formula & system & functional & remark & mean reaction energy, ΔE$_{rxn}$, per molecule [eV] & re-adsorption reaction energy of the least strongly bound molecule [eV] \\
\hline
OH-terminated amorphous SiO$_{2}$ (4.1 OH nm⁻²) & full inhibitor layer of dichlorodimethylsilane (bound by SiMe2Cl2 + H* → SiC2H6Cl* + HCl), grafting density 2.8 molecules/nm², 1.45 nm² simulation cell & optB88-vdW//r²SCAN+rVV10 & r2SCAN+rVV10 missed its lab check on layers' densities and losses; one patch of a glass that a learned potential made; the slab has a lower form; this layer may not form & -0.48 & -0.42 \\
bare Ru(0001) slab & full inhibitor layer of N,N-dimethylaniline (bound by PhNMe2 → C8H10N* + ½ H2), grafting density 1.9 molecules/nm², 1.57 nm² simulation cell & optB88-vdW//r²SCAN+rVV10 & r2SCAN+rVV10 missed its lab check on layers' densities and losses & -2.04 & -1.54 \\
bare TiN(100) & full inhibitor layer of pyridine (bound by pyridine → C5H4N* + ½ H2), 1.78 nm² cell, 4.5 molecules per nm² & RPBE//r²SCAN+rVV10 & r2SCAN+rVV10 missed its lab check on layers' densities and losses; its electronic state is in doubt & 0.60 & 1.82 \\
bare W(110) & full inhibitor layer of acetone (bound by acetone → C3H5O* + ½ H2), 1.48 nm² cell, 4.7 molecules per nm² & r²SCAN+rVV10 & this method missed its lab check on layers' densities and losses & -1.70 & -0.75 \\
bare Mo(110) slab & full inhibitor layer of hexanethiol (bound by HexSH → C6H13* + S* + ½ H2), grafting density 2.6 molecules/nm², 1.54 nm² simulation cell & rev-vdW-DF2//r²SCAN+rVV10 & r2SCAN+rVV10 missed its lab check on layers' densities and losses; the first product reacted further; this form may be reached only by further steps & -4.20 & -3.98 \\